Simulation summary

gaseous SbCl2(OiPr) by PBE0-D3(BJ) → dipole moment 1.64 D, HOMO energy -8.40 eV, calculated HOMO-LUMO gap 6.85 eV, zero-point energy 263.8 kJ/mol, standard entropy at 298 K 423 J/(mol K), harmonic wavenumber of the strongest infrared band 987 cm-1
gaseous ZnCl(OCH2CF3), name: chloro(2,2,2-trifluoroethoxo)zinc by ωB97M-V without VV10//ωB97X-D3(BJ) → dipole moment 1.99 D
gaseous InMe(OH2), name: aqua(methyl)indium by ωB97M-V without VV10//ωB97X-D3(BJ) → dipole moment 2.71 D
gaseous TaI4 by ωB97X-D3(BJ) → dipole moment 0.01 D
isolated neutral Ne–Cr diatomic system, lowest electronic state located, positive if the negative end points away from Cr by scalar-relativistic r²SCAN → dipole moment (0.125 Å apart) -2.09 D, dipole moment (0.15 Å apart) -0.95 D, dipole moment (0.2 Å apart) -1.65 D, dipole moment (0.25 Å apart) 3.73 D, dipole moment (0.3 Å apart) 3.85 D, dipole moment (0.35 Å apart) 3.32 D
gaseous SiMe3(iPr-amd), iPr-amd: N,N'-diisopropylacetamidinato by PBE0-D3(BJ) → dipole moment 2.29 D, HOMO energy -6.06 eV, calculated HOMO-LUMO gap 5.75 eV, zero-point energy 937.0 kJ/mol, standard entropy at 298 K 592 J/(mol K), harmonic wavenumber of the strongest infrared band 1712 cm-1
gaseous CrOF4, name: tetrafluorooxochromium by ωB97M-V without VV10//ωB97X-D3(BJ) → dipole moment 1.15 D
gaseous ZnH(NHtBu), name: (tert-butylamido)hydridozinc by ωB97M-V without VV10//ωB97X-D3(BJ) → dipole moment 0.65 D